Within vdW-DF3-opt1, matlockite-type PbFI (remark: doubtful: it relaxed to a cell whose proportions differ from the given one's by over 8%) is found to have a calculated band gap Eg of 1.67 eV.
L12-ordered CoPt3 (+1.5% biaxial strain parallel to (001)) was studied in r2SCAN+rVV10, where its calculated band gap Eg equals 0.00 eV.